Computed values

We ran r²SCAN+rVV10 on RbGeTaSe5 (P-1) and found that its modulus of the germanium nuclear quadrupole coupling e²Qq/h is 19.2 MHz, its frequency of the uppermost Ge NQR line is 3.08 MHz, its electric field gradient (EFG) V_zz at tantalum nuclei is 6.78 ×10²¹ V/m², its asymmetry parameter of the electric field gradient at Ta is 0.63, its modulus of the tantalum nuclear quadrupole coupling e²Qq/h is 520 MHz and its frequency of the uppermost Ta NQR line is 107 MHz.
We ran DFT-r2SCAN on BaCu2Zn3 (P6/mmm) and found that its modulus of the copper nuclear quadrupole coupling e²Qq/h is 5.97 MHz, its frequency of the uppermost Cu NQR line is 2.99 MHz, its electric field gradient (EFG) V_zz at zinc nuclei is 4.22 ×10²¹ V/m², its asymmetry parameter of the electric field gradient at Zn is 0.63, its modulus of the zinc nuclear quadrupole coupling e²Qq/h is 12.5 MHz and its frequency of the uppermost Zn NQR line is 3.50 MHz.
When LiSrScS3 (P21/m) is calculated with DFT-r2SCAN, the modulus of the strontium nuclear quadrupole coupling e²Qq/h is 16.2 MHz, the frequency of the uppermost Sr NQR line is 2.55 MHz, the electric field gradient (EFG) V_zz at scandium nuclei is -1.44 ×10²¹ V/m², the asymmetry parameter of the electric field gradient at Sc is 0.59, the modulus of the scandium nuclear quadrupole coupling e²Qq/h is 7.68 MHz and the frequency of the uppermost Sc NQR line is 1.59 MHz.
We ran r²SCAN+rVV10 on C5H5BF4KNO (Pbcm) and found that its modulus of the boron nuclear quadrupole coupling e²Qq/h is 1.38 MHz, its frequency of the uppermost B NQR line is 0.694 MHz, its electric field gradient (EFG) V_zz at oxygen nuclei is -13.7 ×10²¹ V/m², its asymmetry parameter of the electric field gradient at O is 0.86, its modulus of the oxygen nuclear quadrupole coupling e²Qq/h is 8.50 MHz and its frequency of the uppermost O NQR line is 2.30 MHz.
We ran DFT-r2SCAN on SrRuSi3 (I4mm) and found that its modulus of the ruthenium nuclear quadrupole coupling e²Qq/h is 19.6 MHz and its frequency of the uppermost Ru NQR line is 5.88 MHz.
When C18H26CuN4O8S2 (P-1) is calculated with r²SCAN+rVV10, the modulus of the sulfur nuclear quadrupole coupling e²Qq/h is 2.23 MHz and the frequency of the uppermost S NQR line is 1.20 MHz.
We ran r²SCAN+U+rVV10 on KNaMoBr6 (P-31c) and found that its modulus of the sodium nuclear quadrupole coupling e²Qq/h is 0.609 MHz, its frequency of the uppermost Na NQR line is 0.305 MHz, its electric field gradient (EFG) V_zz at molybdenum nuclei is 14.3 ×10²¹ V/m², its asymmetry parameter of the electric field gradient at Mo is 0.00, its modulus of the molybdenum nuclear quadrupole coupling e²Qq/h is 7.61 MHz and its frequency of the uppermost Mo NQR line is 2.28 MHz.
When SrCrO4 (I41/a) is calculated with DFT-r2SCAN, the modulus of the chromium nuclear quadrupole coupling e²Qq/h is 6.80 MHz, the frequency of the uppermost Cr NQR line is 3.40 MHz, the electric field gradient (EFG) V_zz at oxygen nuclei is 3.84 ×10²¹ V/m², the asymmetry parameter of the electric field gradient at O is 0.24, the modulus of the oxygen nuclear quadrupole coupling e²Qq/h is 2.38 MHz and the frequency of the uppermost O NQR line is 0.705 MHz.
When Ga4Al (P4/mmm) is calculated with DFT-r2SCAN, the modulus of the aluminum nuclear quadrupole coupling e²Qq/h is 0.395 MHz and the frequency of the uppermost Al NQR line is 0.118 MHz.
When BiCu2GaSe4 (I-42m) is calculated with r²SCAN+rVV10, the modulus of the copper nuclear quadrupole coupling e²Qq/h is 1.35 MHz, the frequency of the uppermost Cu NQR line is 0.674 MHz, the electric field gradient (EFG) V_zz at gallium nuclei is -2.56 ×10²¹ V/m², the asymmetry parameter of the electric field gradient at Ga is 0.00, the modulus of the gallium nuclear quadrupole coupling e²Qq/h is 10.6 MHz and the frequency of the uppermost Ga NQR line is 5.29 MHz.
When ScMg2Pd2Zn (Pmc21) is calculated with DFT-r2SCAN, the modulus of the zinc nuclear quadrupole coupling e²Qq/h is 8.04 MHz and the frequency of the uppermost Zn NQR line is 2.15 MHz.
When SrCaSe2 (R-3m) is calculated with r²SCAN+rVV10, the modulus of the calcium nuclear quadrupole coupling e²Qq/h is 0.263 MHz, the frequency of the uppermost Ca NQR line is 0.056 MHz, the electric field gradient (EFG) V_zz at selenium nuclei is -0.13 ×10²¹ V/m² and the asymmetry parameter of the electric field gradient at Se is 0.00.
We ran r²SCAN+U on CrSbO5 (C2/c) and found that its modulus of the antimony nuclear quadrupole coupling e²Qq/h is 176 MHz and its frequency of the uppermost Sb NQR line is 51.3 MHz.
When ordered NiPtGe0.5Si0.5 (P4mm) is calculated with DFT-r2SCAN, the modulus of the germanium nuclear quadrupole coupling e²Qq/h is 21.3 MHz, the frequency of the uppermost Ge NQR line is 3.55 MHz, the electric field gradient (EFG) V_zz at silicon nuclei is -2.29 ×10²¹ V/m² and the asymmetry parameter of the electric field gradient at Si is 0.00.
When Cu2GaSbS4 (Pmn21) is calculated with DFT-r2SCAN, the modulus of the gallium nuclear quadrupole coupling e²Qq/h is 11.8 MHz, the frequency of the uppermost Ga NQR line is 5.92 MHz, the electric field gradient (EFG) V_zz at antimony nuclei is 5.40 ×10²¹ V/m², the asymmetry parameter of the electric field gradient at Sb is 0.42, the modulus of the antimony nuclear quadrupole coupling e²Qq/h is 70.9 MHz and the frequency of the uppermost Sb NQR line is 20.6 MHz.
When MnPd5S (P4/mmm) is calculated with DFT-r2SCAN, the modulus of the sulfur nuclear quadrupole coupling e²Qq/h is 1.12 MHz and the frequency of the uppermost S NQR line is 0.560 MHz.
When LaNiAu (P21/c) is calculated with DFT-r2SCAN, the modulus of the nickel nuclear quadrupole coupling e²Qq/h is 22.6 MHz and the frequency of the uppermost Ni NQR line is 11.7 MHz.
We ran r²SCAN+rVV10 on LiSrInAs2 (C2/m) and found that its modulus of the strontium nuclear quadrupole coupling e²Qq/h is 52.8 MHz, its frequency of the uppermost Sr NQR line is 8.54 MHz, its electric field gradient (EFG) V_zz at indium nuclei is 7.57 ×10²¹ V/m², its asymmetry parameter of the electric field gradient at In is 0.62, its modulus of the indium nuclear quadrupole coupling e²Qq/h is 141 MHz and its frequency of the uppermost In NQR line is 22.8 MHz.
When Ni3InSnSe2 (R-3m) is calculated with DFT-r2SCAN, the modulus of the indium nuclear quadrupole coupling e²Qq/h is 392 MHz, the frequency of the uppermost In NQR line is 65.3 MHz, the electric field gradient (EFG) V_zz at tin nuclei is 36.5 ×10²¹ V/m², the asymmetry parameter of the electric field gradient at Sn is 0.00, the electric field gradient (EFG) V_zz at selenium nuclei is -0.46 ×10²¹ V/m² and the asymmetry parameter of the electric field gradient at Se is 0.00.
When Na2BiSbSe4 (I-4m2) is calculated with r²SCAN+rVV10, the modulus of the antimony nuclear quadrupole coupling e²Qq/h is 1.09 MHz and the frequency of the uppermost Sb NQR line is 0.327 MHz.
When La2RuAl3 (P63/mmc) is calculated with DFT-r2SCAN, the modulus of the ruthenium nuclear quadrupole coupling e²Qq/h is 31.6 MHz, the frequency of the uppermost Ru NQR line is 9.47 MHz, the electric field gradient (EFG) V_zz at aluminum nuclei is -2.22 ×10²¹ V/m², the asymmetry parameter of the electric field gradient at Al is 0.14, the modulus of the aluminum nuclear quadrupole coupling e²Qq/h is 7.86 MHz and the frequency of the uppermost Al NQR line is 2.35 MHz.
When MgPd4Ag3 (I4/mmm) is calculated with DFT-r2SCAN, the modulus of the palladium nuclear quadrupole coupling e²Qq/h is 51.6 MHz and the frequency of the uppermost Pd NQR line is 14.6 MHz.
When CrNiB3 (Cmcm) is calculated with DFT-r2SCAN, the modulus of the nickel nuclear quadrupole coupling e²Qq/h is 13.6 MHz and the frequency of the uppermost Ni NQR line is 7.11 MHz.
When Zn2TaMoO6 (P21/m) is calculated with r²SCAN+U, the modulus of the molybdenum nuclear quadrupole coupling e²Qq/h is 2.41 MHz and the frequency of the uppermost Mo NQR line is 0.657 MHz.
We ran r²SCAN+rVV10 on CuB2C8N8 (C2/m) and found that its modulus of the boron nuclear quadrupole coupling e²Qq/h is 0.208 MHz and its frequency of the uppermost B NQR line is 0.119 MHz.
When ScMg3 (P63/mmc) is calculated with DFT-r2SCAN, the modulus of the magnesium nuclear quadrupole coupling e²Qq/h is 3.21 MHz and the frequency of the uppermost Mg NQR line is 0.893 MHz.
When Sr4HfTi3O12 (Cmmm) is calculated with DFT-r2SCAN, the modulus of the hafnium nuclear quadrupole coupling e²Qq/h is 1739 MHz and the frequency of the uppermost Hf NQR line is 367 MHz.
When CaMg2Ga4 (C2/c) is calculated with DFT-r2SCAN, the modulus of the magnesium nuclear quadrupole coupling e²Qq/h is 6.69 MHz and the frequency of the uppermost Mg NQR line is 2.00 MHz.
We ran r²SCAN+U on CaNi2O4 (Cmcm) and found that its modulus of the nickel nuclear quadrupole coupling e²Qq/h is 8.25 MHz and its frequency of the uppermost Ni NQR line is 4.19 MHz.
We ran DFT-r2SCAN on Sr2Ni2Ge (C2/c) and found that its modulus of the nickel nuclear quadrupole coupling e²Qq/h is 13.3 MHz, its frequency of the uppermost Ni NQR line is 6.76 MHz, its electric field gradient (EFG) V_zz at germanium nuclei is -5.05 ×10²¹ V/m², its asymmetry parameter of the electric field gradient at Ge is 0.32, its modulus of the germanium nuclear quadrupole coupling e²Qq/h is 24.0 MHz and its frequency of the uppermost Ge NQR line is 3.96 MHz.
We ran DFT-r2SCAN on Al2CrS4 (P-1) and found that its modulus of the chromium nuclear quadrupole coupling e²Qq/h is 12.0 MHz and its frequency of the uppermost Cr NQR line is 6.04 MHz.
When MgZnNI (Pnma) is calculated with DFT-r2SCAN, the modulus of the zinc nuclear quadrupole coupling e²Qq/h is 66.0 MHz, the frequency of the uppermost Zn NQR line is 19.8 MHz, the electric field gradient (EFG) V_zz at nitrogen nuclei is -2.43 ×10²¹ V/m², the asymmetry parameter of the electric field gradient at N is 0.90, the modulus of the nitrogen nuclear quadrupole coupling e²Qq/h is 1.20 MHz and the frequency of the uppermost N NQR line is 1.17 MHz.